DFT results

crystal, space group, theory, result
SrGe₂P₂, P4₂mc, r²SCAN, mean Sr on-site force constant 43 N/m; mean Ge on-site force constant 196 N/m; mean P on-site force constant 135 N/m
SnCoMnTi, F4̄3m, r²SCAN, mean Ti on-site force constant 98 N/m; mean Mn on-site force constant 119 N/m; mean Co on-site force constant 67 N/m; mean Sn on-site force constant 169 N/m
VO₂F, Pnma, r²SCAN+rVV10, mean V on-site force constant 671 N/m; mean O on-site force constant 287 N/m; mean F on-site force constant 180 N/m
Sr₃P₄O₁₃, P1̄, r²SCAN, mean Sr on-site force constant 104 N/m; mean P on-site force constant 1031 N/m; mean O on-site force constant 363 N/m
Sr₆BiAlB₆O₁₈, R3̄, r²SCAN, mean Sr on-site force constant 116 N/m; mean Bi on-site force constant 198 N/m; mean Al on-site force constant 285 N/m; mean B on-site force constant 618 N/m; mean O on-site force constant 301 N/m
Pt₃Ta₂S₈, Pbam, r²SCAN, mean Pt on-site force constant 268 N/m; mean Ta on-site force constant 316 N/m; mean S on-site force constant 184 N/m
NaLi2AsO4, Pmn21, r²SCAN, mean Na on-site force constant 63 N/m; mean Li on-site force constant 76 N/m; mean As on-site force constant 821 N/m; mean O on-site force constant 258 N/m
ZnCaSrP₂, Cmc2₁, r²SCAN, mean Sr on-site force constant 73 N/m; mean Ca on-site force constant 99 N/m; mean Zn on-site force constant 81 N/m; mean P on-site force constant 110 N/m